Simulation summary

hybrid DFT (HSE06) run on cation-codoped polar orthorhombic ZrO₂ containing Al (3.12% of cation sites) and V (3.12% of cation sites), zero external stress, one Zr₃₀AlVO₆₄ SQS supercell, one domain, index 1 for the long axis and 3 for the polar axis, pointing along P relative to fluorite (remark: not checked against measurements) finished: piezoelectric strain constant d33 = -1.9 pm/V, piezoelectric strain constant d31 = -8.8 pm/V, piezoelectric strain constant d32 = -1.8 pm/V, piezoelectric strain constant d15 = -10.6 pm/V, piezoelectric strain constant d24 = 11.2 pm/V, thin-film piezoelectric coefficient d33,f along c, substrate-clamped = -4.29 pm/V
r2SCAN+rVV10 run on wurtzite ZnS alloyed with Ca at 25% of the cation sites, cell and ions relaxed to zero stress, one Zn₃₆Ca₁₂S₄₈ SQS cell, single ferroelectric domain (remark: not checked against measurements; uncertain, as one strain is very soft) finished: piezoelectric strain constant d33 = 17.1 pm/V, piezoelectric strain constant d31 = -9.2 pm/V, piezoelectric strain constant d15 = -13.2 pm/V